Within r²SCAN+rVV10, triclinic C₉H₁₀HoNO₉ (P-1) is found to have a CBM effective mass of 18.00 m₀.
Within r²SCAN+U+rVV10, monoclinic MnPbAg₂Br₈ (P2/m) is found to have an E_F-referenced center of mass of the occupied Mn 3d partial DOS of -3.50 eV, a Br 4p orbital occupancy per atom of 5.4 and an E_F-referenced center of mass of the occupied Br 4p partial DOS of -2.28 eV.
Within r²SCAN+rVV10, triclinic C₁₄H₁₇N₃O₄S (P-1) is found to have an average net Bader charge per C atom of 0.36 e, an average net Bader charge per H atom of 0.17 e, an average net Bader charge per O atom of -1.18 e, an average net Bader charge per N atom of -0.99 e and an average net Bader charge per S atom of -0.17 e.
Within r2SCAN, rhombohedral Pt₃Li₄O₈ (R-3m) is found to have a hole effective mass m_h* in the (001) plane of 7.1 m₀ and a hole effective mass along the c axis of 4.0 m₀.
Within HSE06, monoclinic C₁₀H₁₆Cl₂N₄ (C2/c) is found to have a theoretical min. direct gap of 5.66 eV and a bandgap calculated with spin–orbit coupling (SOC) of 5.63 eV.
CaMgO2 (Pmmn) was studied in r²SCAN shifted to the HSE06 gap, where its long-wavelength index of refraction equals 1.79, its electronic dielectric constant equals 3.21, its refractive index at 589 nm equals 1.81, its Δn (long-wavelength limit) equals 0.016, its birefringence at 589 nm equals 0.017 and its V_d equals 48.
colquiriite-type LiSAF was studied in r2SCAN, where its CBM effective mass equals 0.59 m₀.
Within r2SCAN, the 155Gd Mössbauer spectrum of TlGdMo2O8 (P-3m1) is found to have a δ(Gd) relative to the SmPd₃ source of 0.53 mm/s, a Gd quadrupole coupling constant of -4.19 mm/s, an electric field gradient V_zz at Gd of -9.53 ×10²¹ V/m² and an EFG asymmetry parameter η at the Gd site of 0.00.
trigonal WAl₂O₆ (P-31m) was studied in r2SCAN, where its average net Bader charge per Al atom equals 2.59 e, its average net Bader charge per W atom equals 3.23 e and its average net Bader charge per O atom equals -1.40 e.
Within r2SCAN, orthorhombic MnCr₂MoB₄ (Pmm2) is found to have a ρ × λ (worst axis) of 32.3 ×10⁻¹⁶ Ω m².
orthorhombic Cr₄Hf₂Si₅ (Ibam) was studied in r2SCAN, where its electric field gradient V_zz at Hf equals -8.51 ×10²¹ V/m², its EFG asymmetry parameter η at the Hf site equals 0.51, its size of the Hf NMR quadrupolar coupling C_Q equals 693 MHz and its highest pure quadrupole resonance frequency of hafnium equals 144 MHz.
Within r2SCAN, rhombohedral Sr₆HoScB₆O₁₈ (R-3) is found to have a bulk modulus of elasticity of 79.0 GPa.
Within r²SCAN+rVV10, C12H10O12Pb3 (C2/c) is found to have a m*_DOS,h of 14 m₀, a N_v at 300 K of 1.3e+21 per cm³ and an E(VB) − E(VB−1) of 0.00 eV.
monoclinic AuHgK₂Cl₆ (C2/m) was studied in r²SCAN+rVV10, where its m_e* (DOS) equals 11 m₀, its 300 K effective density of conduction-band states N_C equals 8.6e+20 per cm³, its ΔE to next CB (same spin) equals 1.11 eV, its hole effective mass equals 7.6 m₀, its m*_DOS,h equals 7.0 m₀ and its N_v at 300 K equals 4.7e+20 per cm³.
Within r²SCAN+rVV10, orthorhombic La₄P₃Cl (Cmmm) is found to have an ε_2^inter(3 eV) of 5.5 and an ε_2^inter(5 eV) of 6.8.
Within r2SCAN, Ru2FeGa (Fm-3m) is found to have a Ga 4p orbital occupancy per atom of 2.3 and an E_F-referenced center of mass of the occupied Ga 4p partial DOS of -3.84 eV.